r²SCAN on HSE06 geometries predicts that Ga on N's site in wurtzite GaN (P63mc) (charge 0, spin 1, about C3v symmetry, nucleus: Ga with 4 N at 1.93 to 1.96 Å, 4.98 Å from the atom with the most spin, mean of 6 alike) (remark: the isotropic part lacks core polarization; in a test radical the isotropic part was over 25% off the all-electron value) has a Fermi contact term for ⁶⁹Ga of 27.2 MHz and a b(⁶⁹Ga) (axial hf term, A∥ = a + 2b) of 2.04 MHz.